wurtzite gallium(III) nitride, Ca_Ga–Mn_Ga, charge +1, spin 1, about Cs symmetry, nucleus: Ga with 4 N at 1.93 to 2.07 Å, 3.17 Å from the atom with the most spin | HSE06 hybrid DFT (remark: the isotropic part lacks core polarization) | smallest-magnitude principal value of the ⁶⁹Ga hyperfine tensor 22.1 MHz | intermediate-magnitude principal value of the ⁶⁹Ga hyperfine tensor 22.4 MHz | largest-magnitude principal value of the ⁶⁹Ga hyperfine tensor 26.8 MHz